Calculations on CuO8Rh4Zn [F-43m, #216] with MACE-MPA-0 (machine-learned potential) yield a Hill-averaged shear modulus G_H of 40.78 GPa, an isotropic Young's modulus in the Voigt–Reuss–Hill (VRH) scheme of 112.7 GPa, a C11 of 194.8 GPa, a C12 of 140.2 GPa and a C44 of 53.41 GPa.
With rigid-ion Morse (force field), we obtain for Ba2SrTi3O9 [Cm] (remark: doubtful) a Hill-averaged shear modulus G_H of 89.51 GPa, an isotropic Young's modulus in the Voigt–Reuss–Hill (VRH) scheme of 227.3 GPa, a ν_VRH of 0.270, a v_L (polycrystal) of 7.044 km/s, a polycrystalline transverse sound velocity of 3.956 km/s and a θ_D from the mean sound velocity of 563.5 K.
With PET-OMAD-S (machine-learned potential), we obtain for GeHfO6Sr2 [Fm-3m, #225] (under 5 GPa) a Hill-averaged shear modulus G_H of 113.2 GPa, an isotropic Young's modulus in the Voigt–Reuss–Hill (VRH) scheme of 285.3 GPa, a C11 of 365.8 GPa, a C12 of 114.9 GPa and a C44 of 105.7 GPa.
Calculations on yttrium monoaluminate [R32, #155] with MACE-MPA-0 (machine-learned potential) yield a Hill-averaged shear modulus G_H of 75.19 GPa, an isotropic Young's modulus in the Voigt–Reuss–Hill (VRH) scheme of 197.1 GPa, a C11 of 305.6 GPa, a C12 of 140.6 GPa, a C13 of 114.0 GPa and a C33 of 234.0 GPa.
Calculations on CuGaO8W2 [P2, #3] with PBEsol yield a Hill-averaged shear modulus G_H of 67.63 GPa and an isotropic Young's modulus in the Voigt–Reuss–Hill (VRH) scheme of 179.8 GPa.
Calculations on STe2Y2 [R-3m, #166] with PBE+D3(BJ) yield a Hill-averaged shear modulus G_H of 22.16 GPa, an isotropic Young's modulus in the Voigt–Reuss–Hill (VRH) scheme of 54.00 GPa, a C11 of 75.45 GPa, a C12 of 15.82 GPa and a C13 of 14.00 GPa.
Experiment gives Mo (Im-3m) a shear modulus of 117 GPa (297 K), a Young's modulus of 320 GPa (fiber) and a Poisson's ratio of 0.31 (polycrystal, arc-cast). With EAM (force field), we obtain for Mo [Fm-3m] (remark: doubtful: the cell is unstable against strain in DFT) a Hill-averaged shear modulus G_H of 53.41 GPa, an isotropic Young's modulus in the Voigt–Reuss–Hill (VRH) scheme of 141.4 GPa, a C11 of 174.8 GPa, a C12 of 113.8 GPa, a C44 of 77.71 GPa and a ν_VRH of 0.324.
Calculations on Mg5Se6Zn [C2/m, #12] with PBEsol yield a Hill-averaged shear modulus G_H of 42.54 GPa, an isotropic Young's modulus in the Voigt–Reuss–Hill (VRH) scheme of 105.5 GPa, a ν_VRH of 0.240, a v_L (polycrystal) of 5.207 km/s and a polycrystalline transverse sound velocity of 3.045 km/s.
With PET-OMat-S (machine-learned potential), we obtain for FeMnSb [P-62m, #189] a Hill-averaged shear modulus G_H of 18.95 GPa, an isotropic Young's modulus in the Voigt–Reuss–Hill (VRH) scheme of 53.44 GPa, a C11 of 123.3 GPa, a C12 of 98.03 GPa, a C13 of 89.43 GPa and a C33 of 102.6 GPa.
Calculations on half-Heusler NiSbSc with PBEsol yield a Hill-averaged shear modulus G_H of 73.09 GPa, an isotropic Young's modulus in the Voigt–Reuss–Hill (VRH) scheme of 180.3 GPa, a C11 of 215.5 GPa, a C12 of 61.38 GPa and a C44 of 70.56 GPa.
With MACE-MPA-0 (machine-learned potential), we obtain for ordered Ca0.5Sr0.5ZrO3 [Pmm2, #25] a Hill-averaged shear modulus G_H of 45.10 GPa, an isotropic Young's modulus in the Voigt–Reuss–Hill (VRH) scheme of 120.2 GPa, a ν_VRH of 0.333, a v_L (polycrystal) of 6.307 km/s, a polycrystalline transverse sound velocity of 3.156 km/s and a θ_D from the mean sound velocity of 428.4 K.
Calculations on NiO3Sb [R3, #146] with MACE-MPA-0 (machine-learned potential) yield a Hill-averaged shear modulus G_H of 57.49 GPa, an isotropic Young's modulus in the Voigt–Reuss–Hill (VRH) scheme of 152.9 GPa, a ν_VRH of 0.330, a v_L (polycrystal) of 6.027 km/s, a polycrystalline transverse sound velocity of 3.037 km/s and a θ_D from the mean sound velocity of 440.8 K.